DFT results

- zinc-blende gallium antimonide (F4̄3m), Mg dopant on a Ga site (Mg(Ga)), q = -1, no scattering by free electrons or holes: r2SCAN + T-matrix and Boltzmann transport (remark: this method missed its lab check on dopants that give free carriers; the defect's scattering is probably a little low) lattice thermal conductivity at 300 K (1e17 defects/cm³) 36.2 W/(m K), lattice thermal conductivity at 300 K (1e18 defects/cm³) 35.9 W/(m K), lattice thermal conductivity at 300 K (1e19 defects/cm³) 33.4 W/(m K), lattice thermal conductivity at 300 K (1e20 defects/cm³) 22.6 W/(m K), lattice thermal conductivity at 300 K (1e21 defects/cm³) 9.53 W/(m K)
- conversion of adsorbed CH₃C(CH)CH₂ and adsorbed oxygen into adsorbed CH₂C(CH)CH₂ and adsorbed OH on Ru(101̄5): harmonic transition-state theory on RPBE//rev-vdW-DF2 log10 of the forward rate constant in s⁻¹ (200 °C, per site at unit coverages) -5.6, log10 of the forward rate constant in s⁻¹ (300 °C, per site at unit coverages) -2.5, log10 of the forward rate constant in s⁻¹ (400 °C, per site at unit coverages) -0.3, log10 of the backward rate constant in s⁻¹ (300 °C, per site at unit coverages) -2.9
- 4H-silicon carbide, As dopant on a C site (As(C)), polytype: 4H, site: C (hexagonal), charge: +1 e: HSE06 distance from As to Si (the 3 nearest Si) 2.17 Å, stretching force constant between As and Si (the 3 nearest Si) 16.8 eV/Å², distance from As to Si (the 4th nearest Si) 2.20 Å, stretching force constant between As and Si (the 4th nearest Si) 15.3 eV/Å²
- gas-phase reaction HiPr-amd → CH3CH(CH3)NHC(CH3)NH + CH3CHCH2, HiPr-amd: N,N'-diisopropylacetamidine: PBE0-D3(BJ) (remark: the same calculation in ωB97M-V missed its lab check on main-group barriers) activation enthalpy at 298 K (one step) 256.1 kJ/mol, activation entropy at 298 K and 1 bar (one step) -6 J/(mol K)
- free pair of neutral sodium and calcium atoms, lowest state found, impact parameter b = 0, vs. E_cm: scalar-relativistic CCSD(T) (remark: not checked against measurements) distance of closest approach (at 1000 eV) 0.4064 Å, distance of closest approach (at 3000 eV) 0.2468 Å
- gas-phase dissociative electron attachment e⁻ + Me2C=CH2 → CH3C(CH)CH3 + H⁻, parent molecule: isobutene: r2SCAN-D4//ωB97X-D3(BJ) (remark: not checked against measurements) thermochemical threshold energy at 0 K 3.88 eV
- the gas-phase dissociative ionization e⁻ + Ti(NMe2)2(OH) → Ti(NMe2)(OH) + NMe2⁺ + 2 e⁻: B2GP-PLYP-D3(BJ)//ωB97X-D3(BJ) (remark: not checked against measurements; a ground state's spin is unsure; the ion is taken intact, though it has a lower isomer) thermochemical threshold energy at 0 K 12.43 eV
- H-terminated Si(100)-(2×1), one H per surface dimer atom, tricarbonyl(2,3-dimethylbutadiene)ruthenium adsorbed, A = 1.18 nm², P = 10 Pa: transition-state theory on r2SCAN+rVV10 (remark: not checked against measurements) log10 of the equilibrium fractional coverage by the intact molecule, ignoring reactions (250 °C) -9.4
- TiN(111) with a full monolayer of O at the next-layer N lattice sites and 1/3 ML H bonded to O, reaction O-H* + HfI4 → O-HfI3* + HI, A = 0.93 nm², P = 10 Pa: transition-state theory on r2SCAN+rVV10 (remark: this method missed its lab check on sticking probabilities) log10 of the net rate per site in s⁻¹, ignoring competing reactions (150 °C) 4.0, log10 of the net rate per site in s⁻¹, ignoring competing reactions (250 °C) 3.9, log10 of the net rate per site in s⁻¹, ignoring competing reactions (350 °C) 3.7, log10 of the net rate per site in s⁻¹, ignoring competing reactions (450 °C) 3.2
- O₂CH⁺ (isomerized) + Cu + 2e⁻ channel in electron-impact ionization of gas-phase Cu(O₂CH): CCSD(T)//ωB97X-D3(BJ) (remark: not checked against measurements) thermochemical threshold energy at 0 K 11.28 eV
- C14 Laves phase KNa₂, at the r2SCAN equilibrium geometry: LAK + Boltzmann transport with a constant mean free path (remark: the same calculation in r2SCAN missed its lab check; a lower, magnetic state may exist) ordinary weak-field Hall coefficient at 295 K (negative if electron-like) (field along a) -3.90 ×10⁻¹⁰ m³/C, ordinary weak-field Hall coefficient at 295 K (negative if electron-like) (field along c) -2.00 ×10⁻¹⁰ m³/C, ordinary weak-field Hall coefficient at 295 K (negative if electron-like) (averaged over directions) -3.27 ×10⁻¹⁰ m³/C
- gas-phase reaction HfCp2(OtBu)2 → HfCp2(OtBu) + OtBu: PBE0-D3(BJ) Hf-O distance to the leaving ligand in the reactant 1.927 Å, total Wiberg-Mayer bond order to the leaving ligand 0.98, relaxed force constant of the bond that breaks 338 N/m, Bader charge on the leaving ligand in the reactant -0.66 e, electronic dissociation energy to unrelaxed fragments 469 kJ/mol